Relaxed structures from a DFT study of an O vacancy near the interface of HfO2/SiO2 on Si(001) (model 2)

They can include metastable forms and reference structures, such as a clean host or a free molecule. Learned potentials proposed many of the starting structures, and made any amorphous part.

A periodic cell (H8Hf66O259Si244, charge +1, net moment 1 μB), relaxed in HSE06:
577
Lattice="10.8885 10.8885 0 -10.8885 10.8885 0 -0.2638 -0.329 39.0348" pbc="T T T"
O -2.915 8.005 0.21
O 7.961 7.989 0.217
O 2.744 8.07 0.271
O 2.738 18.963 0.324
O -8.21 13.471 0.362
O 2.653 13.501 0.425
Si 1.663 6.893 0.622
Si -1.845 9.194 0.581
Si 9.029 9.176 0.587
Si 7.369 12.51 0.647
Si -1.909 3.438 0.747
Si -4.022 6.9 0.699
Si 6.839 6.895 0.69
Si -9.297 12.319 0.745
Si -3.541 12.485 0.701
Si 1.65 17.801 0.69
Si -7.037 9.194 0.779
Si 3.841 9.193 0.755
Si -7.124 14.598 0.813
Si 1.561 12.363 0.859
Si -1.953 14.272 0.928
Si 3.758 14.61 0.883
Si -0.102 8.024 1.758
Si -0.117 18.927 1.796
Si -2.849 5.244 1.929
Si -5.422 13.405 1.889
Si 5.481 13.395 1.89
Si -2.867 16.156 1.949
Si -0.106 2.53 1.973
Si 2.635 5.31 2.083
Si -5.506 8.035 2.108
Si 5.364 8.038 2.098
Si -8.212 10.736 2.064
Si -2.783 10.743 2.087
Si 2.672 10.722 2.066
Si 8.095 10.761 2.059
Si -0.11 13.444 2.115
Si 2.626 16.212 2.14
Si -1.414 6.636 3.216
Si -1.424 17.534 3.241
Si 1.218 9.338 3.285
Si -6.792 12.091 3.337
Si 4.099 12.083 3.335
Si -4.192 14.805 3.342
Si 6.705 14.809 3.338
Si 1.222 20.245 3.294
Si 1.217 3.942 3.352
Si 4.028 6.628 3.422
Si -4.181 9.425 3.432
Si 6.698 9.436 3.413
Si 9.526 12.038 3.401
Si 1.221 14.864 3.436
Si 4.041 17.53 3.444
Si -1.381 12.019 3.458
Si -0.118 5.309 4.691
Si -2.765 7.99 4.652
Si 2.606 8.008 4.677
Si -2.801 13.445 4.693
Si 8.105 13.444 4.673
Si -8.221 13.463 4.652
Si 2.678 13.456 4.671
Si -0.134 16.225 4.737
Si -2.78 18.895 4.653
Si 2.609 18.911 4.688
Si -0.042 10.656 4.769
Si 5.351 10.749 4.784
Si -5.536 10.753 4.785
Si -5.526 16.139 4.751
Si 5.376 16.136 4.753
Si -0.047 21.573 4.752
Si -1.454 3.926 6.048
Si -4.131 6.636 6.039
Si 1.268 6.644 6.045
Si -9.559 12.084 6.035
Si 1.331 12.072 6.04
Si -4.143 17.53 6.035
Si -1.438 9.32 6.085
Si -6.923 9.367 6.072
Si 3.962 9.357 6.065
Si -4.152 12.113 6.087
Si 6.747 12.113 6.072
Si -6.903 14.799 6.085
Si -1.466 14.816 6.065
Si 4 14.798 6.091
Si 1.27 17.555 6.065
Si -1.44 20.23 6.073
Si -0.058 2.555 7.374
Si -2.802 5.28 7.418
Si 2.623 5.29 7.415
Si -5.531 7.986 7.386
Si -0.074 7.974 7.437
Si 5.353 7.986 7.388
Si -8.253 10.731 7.439
Si -2.805 10.717 7.414
Si 2.639 10.722 7.44
Si 8.084 10.724 7.413
Si -0.059 13.439 7.374
Si -5.514 13.459 7.441
Si 5.389 13.456 7.439
Si -2.814 16.177 7.422
Si 2.628 16.182 7.415
Si -0.078 18.887 7.439
Si -4.172 9.338 8.749
Si 6.715 9.342 8.747
Si -1.428 12.089 8.743
Si 9.461 12.094 8.745
Si 1.273 3.918 8.758
Si -1.443 6.621 8.779
Si 3.993 6.644 8.776
Si 1.273 9.351 8.786
Si -6.871 12.08 8.766
Si 4.025 12.077 8.76
Si -4.159 14.831 8.799
Si 1.275 14.806 8.753
Si 6.739 14.828 8.8
Si -1.446 17.52 8.773
Si 3.997 17.534 8.777
Si 1.272 20.253 8.792
Si -2.743 2.589 10.133
Si -0.102 5.254 10.127
Si -2.811 7.983 10.12
Si -5.524 10.699 10.1
Si -0.129 10.691 10.111
Si 5.367 10.7 10.102
Si -8.228 13.455 10.093
Si -2.747 13.477 10.126
Si 2.666 13.454 10.085
Si -0.102 16.147 10.117
Si -5.538 16.18 10.146
Si 5.356 16.179 10.143
Si -2.812 18.877 10.12
Si -0.13 21.587 10.118
Si 2.642 8.008 10.158
Si 2.642 18.9 10.155
Si -9.624 12.081 11.372
Si -4.123 12.063 11.385
Si 1.268 12.077 11.361
Si 6.767 12.064 11.389
Si -4.158 6.641 11.499
Si 1.233 6.625 11.463
Si -1.489 9.34 11.51
Si -6.867 9.378 11.512
Si 4.023 9.378 11.51
Si -6.875 14.79 11.489
Si 4.016 14.79 11.485
Si -4.159 17.532 11.496
Si 1.232 17.516 11.459
Si -1.49 20.232 11.512
Si -1.412 3.941 11.572
Si -1.412 14.831 11.561
Si 0.024 2.515 12.822
Si 2.603 5.273 12.793
Si -2.855 10.744 12.836
Si 8.034 10.747 12.841
Si -8.305 10.775 12.762
Si 2.584 10.776 12.758
Si -5.442 13.385 12.757
Si 0.025 13.403 12.807
Si 5.446 13.387 12.759
Si 2.603 16.162 12.787
Si -2.842 5.297 12.925
Si -0.145 7.946 12.858
Si -5.466 8.033 12.87
Si 5.425 8.036 12.868
Si -2.841 16.186 12.917
Si -0.147 18.835 12.857
Si 4.011 6.626 14.085
Si 1.26 9.363 14.087
Si -6.917 12.139 14.079
Si -1.394 12.068 14.106
Si 3.969 12.141 14.078
Si 9.492 12.067 14.119
Si 4.005 17.512 14.089
Si 1.258 20.25 14.09
Si 1.379 3.847 14.234
Si -4.158 14.703 14.226
Si 1.376 14.734 14.222
Si 6.728 14.703 14.233
Si -1.542 6.689 14.348
Si -4.222 9.478 14.311
Si 6.665 9.483 14.313
Si -1.547 17.579 14.344
Si 2.814 8.172 15.35
Si -5.924 15.785 15.305
Si 4.958 15.783 15.308
Si -0.356 4.926 15.37
Si -8.08 8.171 15.357
Si -0.239 10.538 15.433
Si -7.49 14.003 15.412
Si 3.389 14.003 15.411
Si -0.358 15.814 15.36
Si -0.241 21.422 15.44
Si -2.513 2.659 15.536
Si -6.01 10.536 15.523
Si 4.875 10.542 15.525
Si -2.511 13.546 15.524
Si -2.602 8.459 15.681
Si 8.281 8.459 15.683
O -1.469 3.857 15.9
O -7.016 9.296 15.891
O 3.872 9.298 15.891
O -1.467 14.743 15.895
O -1.359 9.47 16.006
O -1.359 20.351 16.011
O 2.099 7.458 16.625
H -10.481 11.164 16.622
H 0.407 11.172 16.615
O 2.09 18.357 16.638
H 5.271 5.246 16.722
O 0.416 5.35 16.718
H 5.262 16.133 16.726
O 0.421 16.241 16.702
O -2.849 12.773 16.921
O 8.041 12.782 16.938
O -5.823 11.279 16.974
O 5.055 11.289 16.974
O -7.082 13.597 16.981
O 3.786 13.597 16.983
O -3.312 8.308 17.174
O 7.563 8.313 17.172
Si 1.18 6.488 17.5
Si 1.179 17.368 17.503
Si -6.236 12.561 17.884
Si 4.64 12.568 17.888
O 0.023 7.397 18.168
O 0.02 18.255 18.194
Si -3.281 12.333 18.416
Si 7.593 12.338 18.427
O 2.107 5.638 18.53
O -3.292 10.694 18.499
O 7.563 10.701 18.501
O 2.111 16.506 18.518
Si -3.316 9.086 18.597
Si 7.57 9.091 18.597
O -4.804 12.93 18.593
O 6.072 12.944 18.593
O -6.963 7.368 19.054
O 3.905 7.405 19.07
O -7.303 12.353 19.117
O 3.579 12.361 19.128
O -6.802 9.911 19.364
O 4.145 9.94 19.385
O -2.017 19.473 19.433
O -2.259 2.012 19.546
O -2.037 8.539 19.459
O 6.321 8.529 19.502
O -4.584 8.555 19.488
O -2.238 12.904 19.521
Si -0.542 7.892 19.576
Si -0.552 18.789 19.585
Si 3.065 6.168 19.695
Si 3.063 17.038 19.687
Si -6.158 8.518 19.841
Si 4.747 8.529 19.861
O 4.157 5.133 20.241
Si -7.269 11.19 20.202
Si 3.626 11.202 20.216
O 4.138 15.992 20.249
O 0.555 8.774 20.296
O 0.553 19.669 20.297
O -0.899 6.573 20.511
O -0.931 17.482 20.539
O -0.419 3.751 20.589
O -0.421 14.663 20.553
O -4.144 5.802 20.694
Si -1.249 2.351 20.796
Si -1.242 13.259 20.776
O -4.13 16.667 20.755
O 2.026 6.563 20.905
O 2.221 10.748 20.936
O 2.015 17.453 20.884
O -0.168 1.105 20.967
O -8.666 10.764 20.953
O -0.162 12.012 20.973
Si 5.412 15.973 21.24
Si -5.49 15.975 21.271
O -6.665 8.349 21.393
O 4.233 8.361 21.412
O -6.29 11.534 21.423
O 4.573 11.559 21.46
Hf -2.648 6.725 21.578
O 5.623 14.434 21.642
Hf -2.65 17.601 21.646
Hf 1.963 8.494 21.696
O -5.328 14.43 21.671
Hf 1.959 19.387 21.69
Hf 0.212 5.225 21.804
O -3.887 10.483 21.791
O 6.976 10.476 21.782
Hf 0.223 16.121 21.786
Si -9.886 11.418 21.908
Si 1.005 11.406 21.898
O -2.097 2.379 22.188
O -2.114 13.299 22.154
O -1.815 8.66 22.277
O -1.819 19.558 22.274
Si -5.237 11.082 22.516
Si 5.649 11.098 22.529
O -4.101 7.919 22.576
O 6.788 7.929 22.614
O -1.747 5.458 22.698
Si -3.245 9.315 22.715
Si 7.644 9.33 22.717
O -10.207 10.006 22.692
O 0.676 9.994 22.681
O -1.726 16.328 22.748
O -5.813 5.715 22.763
O 5.055 5.727 22.785
O 1.609 1.592 22.916
O 1.644 12.454 22.902
O 0.565 7.322 22.958
O 0.563 18.23 22.953
O -0.053 3.764 23.125
O 2.02 4.991 23.119
O -0.032 14.619 23.058
O 2.016 15.9 23.094
O -7.987 8.163 23.498
O 2.894 8.16 23.51
O -4.898 12.35 23.484
O 6.018 12.365 23.484
Hf -5.983 7.715 23.587
Hf 4.896 7.713 23.61
O -5.585 9.928 23.625
Hf -5.518 14.433 23.604
Hf 5.413 14.454 23.574
O 5.313 9.958 23.661
Hf -1.805 3.273 23.921
Hf -1.801 14.192 23.884
Hf -0.501 8.797 23.988
Hf -0.497 19.717 23.994
Hf 1.581 3.181 24.135
Hf 1.595 14.066 24.079
O -2.933 9.906 24.19
O 7.976 9.949 24.177
O -3.689 3.962 24.281
O -7.237 13.715 24.325
O 3.678 13.748 24.269
O -3.714 14.849 24.259
Hf 1.96 6.523 24.45
Hf 1.962 17.428 24.437
O -1.915 7.656 24.945
O -1.93 18.57 24.919
O -0.165 2.378 25.223
O 3.809 6.542 25.174
O -4.745 7.509 25.235
Hf -4.25 11.284 25.246
O -2.643 12.723 25.235
O -0.159 13.279 25.16
O 3.817 17.43 25.158
O 6.127 7.51 25.26
Hf 6.624 11.268 25.251
O 8.236 12.716 25.28
O 0.648 16.102 25.334
O 0.663 5.2 25.379
O 0.011 10.2 25.385
O 0.012 21.114 25.416
O 0.661 7.792 25.598
O 0.66 18.703 25.586
O 5.239 15.272 25.829
O -1.795 4.44 25.925
O -5.681 15.267 25.852
O -1.801 15.351 25.887
Hf -0.914 6.299 26.124
O 2.012 14.178 26.099
Hf -0.924 17.209 26.072
O 2.005 3.287 26.159
O 5.807 12.85 26.165
O -5.078 12.855 26.173
Hf -1.116 0.804 26.307
Hf -3.331 8.562 26.343
Hf -1.096 11.699 26.251
Hf -3.723 3.558 26.408
Hf 7.532 8.555 26.358
O -5.218 10.038 26.425
Hf -6.983 13.655 26.42
Hf 3.922 13.676 26.352
Hf -3.728 14.483 26.38
O 5.66 10.036 26.454
O -2.698 10.502 26.57
O 8.173 10.486 26.589
Hf -5.687 6.312 26.717
Hf 5.169 6.303 26.754
Hf 0.191 3.666 27.036
Hf 0.196 14.581 26.97
Hf -9.729 9.406 27.104
Hf 1.152 9.353 27.086
O -7.827 8.845 27.214
O 3.06 8.846 27.207
O -7.555 11.888 27.271
O 3.355 11.913 27.25
O -1.877 7.572 27.446
O -1.881 18.469 27.414
O -4.044 5.207 27.526
O -4.055 16.114 27.51
O -1.152 13.173 27.642
O -1.188 2.267 27.729
O -4.536 7.768 27.771
O 6.341 7.774 27.804
O 0.101 10.92 27.838
O -0.195 16.429 27.824
O 0.03 0.017 27.901
O -0.217 5.5 27.877
Hf -6.412 10.171 28.122
Hf 4.457 10.164 28.144
O 3.826 6.234 28.245
O 3.863 14.474 28.237
O 3.855 17.158 28.218
O -3.623 13.69 28.295
O 7.223 13.657 28.347
O -7.054 14.414 28.324
O 0.752 7.973 28.458
O 1.086 13.66 28.505
O 0.77 18.901 28.456
O 1.076 2.688 28.552
O -4.423 10.148 29.039
O 6.433 10.166 29.099
Hf 2.901 12.872 29.083
O -8.492 10.093 29.24
Hf -7.996 12.789 29.182
Hf -0.935 17.969 29.22
Hf -0.954 7.099 29.291
Hf -8.155 7.779 29.252
Hf 2.705 7.751 29.293
O 2.377 9.992 29.273
O -6.257 11.77 29.423
Hf -0.359 12.242 29.396
Hf -0.382 1.353 29.487
Hf -3.729 4.514 29.49
O 4.553 11.763 29.462
Hf -3.731 15.386 29.498
O -6.387 8.627 29.59
O 4.484 8.605 29.602
Hf -4.252 12.164 29.563
O -2.243 11.616 29.651
Hf 6.54 12.162 29.682
O -2.018 16.329 29.706
O -2.021 5.433 29.794
Hf 6.415 8.143 29.82
Hf -4.426 8.188 29.796
Hf 4.14 15.78 29.923
Hf 4.13 4.804 30.009
O -4.932 6.085 29.957
O 5.935 6.051 29.971
O 8.575 11.7 29.987
O -2.31 19.292 30.019
O -2.289 8.452 30.054
O -5.236 14.105 30.238
O 5.599 14.206 30.219
O 1.536 12.149 30.391
O -9.394 12.157 30.511
O 2.689 16.976 30.477
O 2.749 6.089 30.552
O 2.921 14.241 30.712
O -0.292 21.276 30.744
O 2.888 3.299 30.809
O -0.325 10.53 30.89
O -0.424 13.777 30.916
O -0.141 6.408 30.997
O -0.207 17.388 30.988
O -0.402 2.845 31.069
O 1.74 8.248 31.099
O 1.837 19.147 31.086
Hf -9.152 10.22 31.209
Hf 1.707 10.229 31.198
Hf 8.701 10.118 31.252
Hf -2.321 10.323 31.289
O -3.05 14.709 31.341
O -3.107 3.83 31.424
O -3.859 12.001 31.501
Hf -1.214 15.631 31.529
Hf -1.172 4.723 31.599
O 6.547 12.129 31.639
O 6.85 9.145 31.678
O -4.066 9.154 31.664
Hf 1.368 13.73 31.826
Hf 1.391 2.74 32.04
O -7.428 10.356 32.108
O -5.921 15.638 32.136
O 4.899 15.744 32.117
O 3.437 10.079 32.213
Hf 1.526 17.465 32.226
Hf 1.567 6.543 32.281
Hf -4.742 13.773 32.301
Hf 6.113 13.956 32.277
O 0.762 15.528 32.401
O 0.806 4.593 32.495
O 5.421 7.408 32.653
O -5.578 7.508 32.71
O -6.227 12.55 32.834
O -9.693 11.632 32.921
O 1.488 11.916 32.858
Si 6.307 8.663 33.138
Si -4.671 8.777 33.141
Si 4.78 5.99 33.192
Si -6.2 6.078 33.2
O 8.945 10.254 33.232
O 4.132 12.418 33.186
O -1.88 5.372 33.297
O -2.028 10.37 33.261
Si -6.637 11.073 33.303
O -1.862 16.201 33.282
O 3.215 6.241 33.381
O 3.116 17.149 33.381
Si 4.188 10.716 33.454
O 0.559 7.532 33.64
O 0.562 18.478 33.61
O 5.491 9.894 33.841
O -5.463 10.047 33.757
Si 2.621 12.319 33.961
O 7.521 8.344 34.158
O -3.451 8.434 34.157
O 2.09 13.85 34.206
O -4.332 14.161 34.176
O 6.379 14.173 34.208
O 1.589 2.632 34.389
Si -9.169 11.828 34.446
O 5.693 5.723 34.49
O -5.332 5.756 34.513
Si -2.325 9.545 34.628
Si 8.627 9.476 34.628
O -7.671 11.282 34.577
O 3.114 10.982 34.735
Si -1.552 15.926 34.827
Si -1.666 5.146 34.871
O -0.509 14.641 34.888
O -0.696 3.833 35.022
Si 0.02 7.632 35.141
Si 0.065 18.463 35.129
Si -4.563 4.526 35.225
O -0.938 8.938 35.234
Si -4.429 15.375 35.212
O -0.927 19.734 35.301
Si 0.996 14.352 35.384
Si 0.799 3.573 35.545
O -0.81 17.163 35.517
O -3.054 4.912 35.647
O -0.927 6.386 35.565
O -10.08 11.286 35.647
O -2.905 15.693 35.671
O 1.626 4.907 35.781
O 7.944 10.346 35.828
O -3.003 10.355 35.869
O 1.65 15.645 36.014
O 1.316 7.522 36.143
O 1.355 18.337 36.126
O 0.97 12.979 36.237
O -5.339 15.15 36.523
O 5.456 15.146 36.55
Si 1.944 6.158 36.779
O 0.738 2.657 36.868
O 3.565 6.152 36.938
Si 1.929 17.005 36.862
Si 0.26 1.112 37.009
O -1.424 12.011 36.991
O 3.543 17.063 37.028
O -1.338 1.046 37.08
Si 8.375 10.841 37.31
Si -2.538 10.881 37.322
Si -0.028 12.62 37.483
Si 4.718 5.176 37.562
Si 4.695 16.078 37.623
O 7.152 11.556 38.123
O 1.173 5.87 38.187
O 9.01 9.633 38.203
O -1.868 9.692 38.219
O -3.758 11.566 38.172
H -0.254 13.913 38.151
O -10.009 11.345 38.336
O 1.125 16.79 38.259
H -1.796 3.492 38.395
O -5.093 6.066 38.41
O 5.773 6.071 38.397
O 3.986 4.099 38.488
O 0.682 11.538 38.456
H -6.683 9.446 38.594
H 4.207 9.464 38.585
O 3.971 15.012 38.565
